Calculated properties

We ran DFT-r2SCAN on ordered InAs0.25Sb0.75 (Amm2, no. 38) and found that its calculated band gap is 0.0 eV.